{"compound": "vacant Al site close to the coherent, pseudomorphic Al0.5Ga0.5N/GaN(0001) interface", "system": "3.5 Å from interface 2 into the Al0.5Ga0.5N facing the N-polar (000-1) face of GaN, bonded to 4 N", "method": "DFT-r2SCAN", "remark": "one site in one model; shallow levels aren't counted", "lowest-energy charge state with the Fermi level at the GaN valence band edge [e]": 0.00, "stable charge q at the GaN conduction-band edge Fermi level position [e]": -3}